Computed values

InZn$_3$AgS$_5$ [P1], Cd atom occupying a Zn lattice site (Cd$_{\mathrm{Zn}}$) (site 1 of 6), substituted fraction x = 1/12 | DFT-PBEsol | substitution energy 0.43 eV
ZrHf$_4$SSe$_9$ [P3m1], neutral Zr antisite on the Hf site (Zr$_{\mathrm{Hf}}$) (site 4 of 4), 45-atom supercell | HSE06+D3(BJ) | calculated largest gap near E$_F$ 1.056 eV | calculated E$_{gap}$ (HOMO-LUMO) 1.056 eV
PtCs$_2$P$_2$ [C2/c], As atom occupying a P lattice site (As$_{\mathrm{P}}$), substituted fraction x = 1/12 | DFT-HSE06 | calculated largest gap near E$_F$ 1.459 eV | calculated E$_{gap}$ (HOMO-LUMO) 1.459 eV
Ir$_3$VCa$_2$ [P6$_3$/mmc] | vdW-DF-cx | DOS near E$_F$ (about ±0.4 eV) 0.703 states/eV per atom